DFT results

crystal; case; functional; remark; ΔΦ (vacuum level shift, no band bending) [eV]
alpha-phase Al2O3 with a clean exposed (0001) plane; ordered monolayer of the carboxylic acid C12H22O2 (R-COOH → RCOO* + H*, R = undec-10-enyl, H* on a surface anion), molecules packed at 3.41 per nm², 2 to a cell; optB88-vdW on rev-vdW-DF2 geometries; "this kind of calculation missed its lab check; such changes were mostly too negative"; -0.57